Q: What does r2SCAN give for CoSi2 on Cd2SeTe(110)?
A: The interfacial energy is 1.53 J/m2.